Calculated properties

[PET-OMAD-S (machine-learned potential)] InNb₂PdV₂ in Cmmm, #65, 1/1 SL: bulk modulus = 158 GPa
[rMS-RPBEl] Sr2CaIn2Sb4 in C2/m: density of states within about 0.4 eV of the Fermi level = 0.189 states/eV per atom
[vdW-DF2] AlGaTe₃ in Imm2, #44, 1/1 SL: mean electron effective mass = 0.34 m_e
[OFR2] Ir₃Sn in Pm3̄m, #221: density of states within about 0.4 eV of the Fermi level = 1.018 states/eV per atom
[SevenNet-l3i5 (machine-learned potential)] FeNb₂ in I4/mcm, #140: formation energy = -0.1 eV/atom
[PET-OMAD-S (machine-learned potential)] AgAuPdSe in Amm2, #38, 1/1 SL: volume = 18 Å³/atom
[DFT-r2SCAN] In2Al2N3As in P3m1: density of states within about 0.4 eV of the Fermi level = 0.067 states/eV per atom
[AM05] CoLa in P6₃/mmc, #194 (remark: doubtful: the run may have ended in a false, metastable or unconverged electronic or spin state): density of states within about 0.4 eV of the Fermi level = 1.086 states/eV per atom, largest spin moment on one atom = 0.000 μB
[MACE-MPA-0 (machine-learned potential)] AlCuPt₂W₂ in P4mm, #99, 1/1 SL: elastic Debye temperature = 263.4 K
[MACE-MPA-0 (machine-learned potential)] Hf₃Si in Pm3̄n, #223: formation energy = -0.3 eV/atom
[DFT-r2SCAN] CaORh in P4₂/mmc, #131: volume = 16 Å³/atom
[MS0] Co₃Ge₂PtSi₂Zr₂ in Pmm2, #25, 1/1 SL: density of states within about 0.4 eV of the Fermi level = 0.420 states/eV per atom